First-principles data

The (001) surface of Zn2Si2AsP3 (space group C2) (ending in half a plane of As over Zn, from the bulk band edges) was studied in r2SCAN, where its VBM depth below vacuum equals 5.02 eV.
A dilute Si solute in Cr2AlC MAX phase (space group P63/mmc) was studied in r2SCAN (remark: it replaces Al; with a chemical potential of -0.51 eV for the replaced atom), where its solution enthalpy referenced to the pure solute element equals -0.32 eV.